Zr3GeC2 in P63/mmc, hexagonal by r²SCAN → cell volume per atom 15.4 A^3/atom
CaCo2O4 in Pnma, orthorhombic by r²SCAN+U → cell volume per atom 9.3 A^3/atom
magnesium tin nitride in P-4m2, tetragonal by r²SCAN+rVV10 → cell volume per atom 13.8 A^3/atom
Bi3Ta4SbO16 in P2/c, monoclinic by r²SCAN → cell volume per atom 13.8 A^3/atom